DFT results

| Formula | System | Theory | Remark | Anharmonic wavenumber ν̃_anh (Morse approximation) [1/cm] |
|---|---|---|---|---|
| β-Si3N4(0001) covered with NH2 (6.0 nm⁻²) and NH (6.0 nm⁻²) | band of the N-H stretch of weakly hydrogen-bonded NH bonded to Hf and Si (one mode per cell) at the reacting site after the step N-Hf(NH2)(NMe2)2* + NH3 → N-Hf(NH2)2(NMe2)* + HNMe2 (earlier: Hf(NMe2)4 binds at N-H and loses NMe2 as HNMe2, then NH3 replaces the grafted group's NMe2 with NH2, releasing HNMe2), slab model with a cell area of 1.5 nm² | r²SCAN+rVV10 | such values missed their lab check in r2SCAN+rVV10; the product may have lower forms; rough for a hydrogen-bonded group | 3382 |
| α-cristobalite SiO2(101) with a single-silanol density of 4.9 nm⁻² | band of the O-H stretch of weakly hydrogen-bonded OH bonded to Si (the lower in wavenumber of 2 such; 2 modes per cell) at the reacting site before the step O-H* + SiMe2(NMe2)2 → O-SiMe(NMe2)2* + CH4, slab model with a cell area of 1.6 nm² | r²SCAN+rVV10 | such values missed their lab check in r2SCAN+rVV10; rough for a hydrogen-bonded group | 3499 |